Calculated properties

CeTiSbO<sub>6</sub> (space group P312) | r2SCAN+U | first-neighbor distance r(Ti–O) 1.97 angstrom | first-neighbor distance r(Sb–O) 1.98 angstrom | first-neighbor distance r(Ce–O) 2.44 angstrom